Computed values

Calculations on the (100) surface of CrTiCN in P4mm (10.3 Å film) with PBEsol yield a γ_surf of 2.7 J m⁻².

Calculations on palladium-site nickel (4-fold site) in trigonal dipalladium silicide in P31m, no. 157 (substituted fraction x = 1/18) with HSE06 yield a density of states N(E) averaged over approximately EF ± 0.4 eV of 0.176 states/eV per atom.

Calculations on orthorhombic IrZrSi(100) in Pnma, no. 62 (d_slab = 6.5 Å) with HSE06 yield a WF of 4.7 eV.

With PBEsol+DMFT, we obtain for monoclinic NiCoY6Te2 in Pm, no. 6 a max. long-lived d moment (PM state) of 0.127 Bohr magnetons, a largest unscreened (instantaneous) d-shell local moment of 1.442 Bohr magnetons and a quasiparticle mass renormalisation of 1.064.

Calculations on Sc2PAs in P4/mmm with r²SCAN-L yield a density of states N(E) averaged over approximately EF ± 0.4 eV of 0.115 states/eV per atom.

Calculations on CuGaTe2 in P3m1 with mBEEF (remark: doubtful: it includes the strain energy of another functional's geometry) yield an enthalpy of formation of -0.3 eV atom⁻¹. In experiments on CuGaTe2 (I-42d), the formation enthalpy is -168.2 kJ/mol, or -0.4358 eV/atom.

Calculations on triclinic AlGa4InAs3N3 in P1, no. 1 with PET-MAD-S 1.6 (machine-learned potential) yield an average volume per atom of 17 A^3/atom.

With PBEsol, we obtain for monoclinic Mo3Hf2Ge4(100) in P21/c, no. 14 (d_slab = 12.8 Å) a density of states N(E) averaged over approximately EF ± 0.2 eV of 0.688 states/eV per atom.